DFT results

CsNa2TeCl (Cmcm); r2SCAN+rVV10; average volume per atom: 33.5 Å3/atom
LaAgIn (Imm2); r²SCAN; average volume per atom: 26.4 Å3/atom